- BN in F-43m, vacancy of B next to a vacancy of N, charge +2, spin 1, about C3v symmetry, nucleus: N with 4 B at 1.56 to 1.58 Å, 2.47 Å from the atom with the most spin, mean of 3 alike: HSE06 local p-channel spin population (PAW-sphere projection) 0.024 electrons
- rutile TiO2 in P42/mnm, vacancy of Ti, charge -3, spin 1/2, about C1 symmetry, nucleus: O with 3 Ti at 1.89 to 2.06 Å, 2.83 Å from the atom with the most spin: HSE06 (remark: this charge is never the stable one) local p-channel spin population (PAW-sphere projection) 0.019 electrons
- alpha-Al2O3 in R-3c, C on Al's site, charge 0, spin 1/2, about C3 symmetry, nucleus: O with 1 C at 1.40 Å and 3 Al at 1.95 to 2.19 Å, 1.4 Å from the atom with the most spin, mean of 3 alike: HSE06 local p-channel spin population (PAW-sphere projection) 0.033 electrons
- HfZrO4 in Pc, Fe on Hf's site, polar orthorhombic phase, Hf and Zr in alternate (001) planes, charge -1, spin 5/2, about C1 symmetry, nucleus: O with 2 Zr at 2.10 to 2.23 Å, 1 Fe at 2.17 Å and 1 Hf at 2.24 Å, 2.17 Å from the atom with the most spin: HSE06 local p-channel spin population (PAW-sphere projection) 0.064 electrons